Computed values

Within HSE06, a complex of a missing La atom and N incorporated on the O sublattice (v_La–N_O) in hexagonal La2O3 (charge +1, spin 1/2, on the O site with 4 La at a mean 2.39 Å, about C1 symmetry, nucleus: La with 6 O at 2.34 to 2.56 Å and 1 N at 3.26 Å, 3.26 Å from the atom with the most spin) (remark: the isotropic part lacks core polarization) is found to have a lanthanum-139 principal hyperfine constant closest to zero of -1.52 MHz, a principal ¹³⁹La hyperfine coupling of second-largest magnitude of -3.99 MHz and an eigenvalue of the ¹³⁹La hyperfine interaction tensor with the largest absolute value of -4.36 MHz.